First-principles data

| Crystal | Space group | Method | Result | experiment |
|---|---|---|---|---|
| cesium dysprosium zinc telluride CsDyZnTe3 | #63 | r²SCAN+rVV10 | elastic constant C11 56.1 GPa; elastic constant C12 13.7 GPa; elastic constant C13 8.9 GPa; elastic constant C22 28.5 GPa; elastic constant C23 10.8 GPa; elastic constant C33 69.9 GPa | - |
| barium platinum gold arsenide BaPtAuAs2 | #129 | DFT-r2SCAN | spectral position of the reflectivity minimum 610 nm; dip reflectivity R_dip 40 % | - |
| 2H-SnS2 | - | r²SCAN+rVV10 | calculated direct-gap volume deformation potential aV -0.82 eV; bulk modulus (K) 25.0 GPa | bulk modulus 29 GPa (berndtite, single crystal, linear P-V fit to 5 GPa, static compression) |
| Zr2GeN | #194 | DFT-r2SCAN | bulk modulus 166 GPa | - |
| rubidium barium bismuth oxide RbBa3BiO6 | #167 | DFT-r2SCAN | electron density-of-states effective mass 0.54 mₑ; Nc at 300 K 9.9e+18 per cm³; CB1–CB2 separation 0.74 eV; valence-band hole effective mass 6.1 mₑ; hole DOS effective mass 9.7 mₑ; NV (300 K) 7.5e+20 per cm³ | - |
| SrCo4In2Ge4 | I-42m | DFT-r2SCAN | B/G 1.51; longitudinal sound velocity 5.42 km s⁻¹; shear-wave speed cs 3.21 km s⁻¹; Debye velocity 3.56 km s⁻¹; Debye temperature θD 415 K; κL,min 1.0 W/m-K | - |
| Sc-Ag-In compound Sc6Ag5In | #65 | DFT-r2SCAN | distance between the nearest scandium and silver atoms 2.93 Å; distance between the nearest scandium and indium atoms 3.02 Å | - |
| Y2Sc2Sn2O | I4/mmm | DFT-r2SCAN | absorption cross section per unit volume of a small sphere in water from 400 to 700 nm 17 μm²/μm³; absorption cross section per unit volume of a small sphere in water from 700 to 1350 nm 6.3 μm²/μm³ | - |